r2SCAN molecular dynamics gives one impact of a neutral 25 eV Ar atom on monolayer of WSe2 (incident along the normal, on a line that passes 0.51 Å from Se at the top and 1.48 Å from W 1.7 Å below the top, slab at 0 K, depths below the host's highest atom, negative above it) (remark: one trajectory, not a mean) a potential energy change ΔV at 1.2 fs along the trajectory of -0.01 eV, a potential energy change ΔV at 7.1 fs along the trajectory of 0.08 eV, a potential energy change ΔV at 13 fs along the trajectory of 0.95 eV, a potential energy change ΔV at 19.3 fs along the trajectory of 5.70 eV, a potential energy change ΔV at 27.1 fs along the trajectory of 15.85 eV and a potential energy change ΔV at 28.8 fs along the trajectory of 14.78 eV.
r2SCAN molecular dynamics predicts that the recoil ejection of Zr from the surface of rearranged form of bare monoclinic ZrO2(001) (kick along the outward normal to the Zr atom, which has 5 Zr-O bonds to the surface and lies 0.92 Å below the highest atom, 1.07 nm² cell at 0 K, one trajectory after a recoil of 12.57 eV) (remark: may be off, as the trajectory didn't conserve energy well) has a potential energy change ΔV at 110.25 fs along the trajectory of 9.23 eV, a potential energy change ΔV at 140.15 fs along the trajectory of 9.77 eV, a potential energy change ΔV at 174.64 fs along the trajectory of 9.92 eV and a potential energy change ΔV at 220.82 fs along the trajectory of 10.23 eV.
r2SCAN molecular dynamics gives the recoil ejection of H2O from the surface of amorphous HfO2 with 6.7 OH per nm², then modified (added HF: 6.7 per nm²) (kick along the outward normal to the group H2O as a whole, which has no covalent bonds to the surface and whose H is outermost, 1.19 nm² cell at 0 K, one trajectory after a recoil of 1.017 eV) (remark: may be off, as the trajectory didn't conserve energy well; a learned potential made the glass) a potential energy change ΔV at 16.3 fs along the trajectory of 0.19 eV, a potential energy change ΔV at 34.3 fs along the trajectory of 0.43 eV, a potential energy change ΔV at 56.8 fs along the trajectory of 0.60 eV, a potential energy change ΔV at 82.3 fs along the trajectory of 0.71 eV and a potential energy change ΔV at 112.3 fs along the trajectory of 0.81 eV.
r2SCAN molecular dynamics predicts that one impact of a neutral 35 eV Ar atom on structurally reorganized variant of NH$_{2}$- and NH-bearing amorphous Si$_{3}$N$_{4}$ (normal incidence, impact parameters 1.12 Å to N (4.2 Å deep) and 0.41 Å to Si (5.2 Å deep), slab at 0 K, depth measured from the topmost host atom, positive inward) (remark: one trajectory, not a mean; a learned potential made the glass) has a potential energy change ΔV at 31.5 fs along the trajectory of 6.83 eV, a potential energy change ΔV at 37.6 fs along the trajectory of 11.19 eV, a potential energy change ΔV at 43.1 fs along the trajectory of 14.51 eV, a potential energy change ΔV at 71.3 fs along the trajectory of 19.71 eV, a potential energy change ΔV at 126.8 fs along the trajectory of 15.03 eV and a potential energy change ΔV at 190.9 fs along the trajectory of 12.17 eV.
r2SCAN molecular dynamics gives one impact of a neutral 50 eV Ar atom on bare (100)-oriented TiN surface (incident at 75° from the normal, on a line that passes 1.63 Å from N at the top and 1.45 Å from Ti 0.2 Å below the top, slab at 0 K, depths below the host's highest atom, negative above it) (remark: one trajectory, not a mean) a potential energy change ΔV at 26 fs along the trajectory of -0.03 eV, a potential energy change ΔV at 30.2 fs along the trajectory of -0.01 eV, a potential energy change ΔV at 59.7 fs along the trajectory of 3.47 eV, a potential energy change ΔV at 60.5 fs along the trajectory of 3.57 eV, a potential energy change ΔV at 86.1 fs along the trajectory of 2.25 eV and a potential energy change ΔV at 121.4 fs along the trajectory of 2.32 eV.
r2SCAN molecular dynamics gives the recoil ejection of H from the surface of Si$_{0.5}$Ge$_{0.5}$(100)-2×1 passivated with one hydrogen atom per dimer atom (H atom 0.08 Å below the topmost atom, with 1 H-Si bond to the surface, 3.707 eV recoil along the outward surface normal, 1.22 nm² cell, 0 K, single trajectory) a potential energy change ΔV at 2.13 fs along the trajectory of 1.08 eV, a potential energy change ΔV at 4.91 fs along the trajectory of 2.44 eV, a potential energy change ΔV at 9.06 fs along the trajectory of 3.09 eV and a potential energy change ΔV at 14.97 fs along the trajectory of 3.36 eV.